PbGaY (P-62m) by GGA-PBEsol → lattice constant a 7.666 Å, lattice constant c 4.232 Å, density 8.460 g/cm³, mean distance to the nearest neighbour 2.860 Å, shortest distance between two atoms 2.796 Å